First-principles data

Task: estimate the DFT (PBE) result for CuPt-type InGaAs2.
Answer: mass per unit volume 5.198 g/cc, mean nearest-neighbor separation 2.539 Å, cell parameter a 4.223 Å, length of lattice vector c 20.75 Å and avg. NN distance at the As site (4 neighbors) 2.590 Å